a Si dangling bond (backed by three O) near the interface of SiO2 on the polar faces of 4H-SiC, 4.6 Å into the amorphous SiO2 from interface 1, the Si face, (0001), of 4H-SiC against SiO2, total charge +1, reaction: Si-H + H on an anion → bare Si + H2
functional: HISS
remark: one path at one site in one model; the bonds that change differ from those named; the same calculation in HSE06 missed its lab check
energy of the initial state relative to the neutral dangling bond alone, H2 in the gas and a hole at the valence edge of 4H-SiC: -2.89 eV
energy of the transition state relative to the neutral dangling bond alone, H2 in the gas and a hole at the valence edge of 4H-SiC: -1.61 eV
energy of the final state relative to the neutral dangling bond alone, H2 in the gas and a hole at the valence edge of 4H-SiC: -2.42 eV